intermetallic Mn3Fe2CoNi3 [P4mm, tetragonal]
functional: DFT (r2SCAN)
misfit strain for the best simple symmetry-preserving match to MgAl2O4(001): 0.60 %